First-principles data

With GGA-PBEsol, we obtain for Nb diffusion in bulk Mo (remark: the same calculation in r2SCAN missed its lab check) a migration energy of the Nb–vacancy pair on Mo sites of 1.29 eV.